Computed values

crystal	space group	system	method	remark	substitutional energy [eV]
tetragonal ZnO	P4_2/mnm, No. 136	P on the O site, 1/16 substitution	DFT-r2SCAN	doubtful: it includes the strain energy of another functional's geometry	5.01
yavapaiite-type BaGeP2O8	C2/m	F substituting for O (4-fold site), 1 in 24	DFT-PBEsol	doubtful	2.00
orthorhombic HfGeO4	Pmn2_1, No. 31	Ta on the Hf site, 1/4 substitution	DFT-PBEsol	doubtful	2.26
monoclinic Hg2Cd4S5Se	Cm, No. 8	Te on the S site (site 1 of 5), 1/15 substitution	PET-OMAD-S+D3(BJ) (machine-learned potential)	-	0.83
cubic AlNiCuAg	F-43m, No. 216	Pb on the Al site, 1/8 substitution	DFT-PBE	-	2.01
CdSnSb2	R3m	Ga substituting for Sn, 1 in 7	DFT (LDA)	doubtful: it includes the strain energy of another functional's geometry	-0.20
SnGe3Si2N8	R3m	Sb substituting for Si (6-fold site), 1 in 4	PET-OMat-S+D3(BJ) (machine-learned potential)	-	3.75
In2PO5	P-1	As substituting for O (site 1 of 5), 1 in 20	DFT-PBEsol	-	6.26
rhombohedral InBP2	R3m, No. 160	Hg on the In site, 1/7 substitution	DFT-r2SCAN	doubtful: it includes the strain energy of another functional's geometry	0.75
triclinic K5Te3	P-1, No. 2	Bi on the Te site (10-fold site), 1/12 substitution	DFT-r2SCAN	doubtful: it includes the strain energy of another functional's geometry	2.27
tetragonal GaInHgTe4	I-4, No. 82	Ge on the In site, 1/5 substitution	SevenNet-0 (machine-learned potential)	-	0.73
hexagonal AgMo2KC2	P-6m2, No. 187	Pt on the Ag site, 1/4 substitution	DFT-PBE	-	-0.75
rock-salt ZrN	Fm-3m	C substituting for N, 1 in 16	DFT-PBEsol	doubtful	1.65
W2MoCrN4	P-3m1	Ni substituting for Cr, 1 in 4	DFT-r2SCAN	doubtful	-1.07
rhombohedral Zr4C3N	R-3m, No. 166	S on the N site, 1/4 substitution	PW91	doubtful: it includes the strain energy of another functional's geometry	1.43
InGaSb2	Cm	Pb substituting for Ga (6-fold site), 1 in 8	r2SCAN+rVV10	doubtful: it includes the strain energy of another functional's geometry	0.01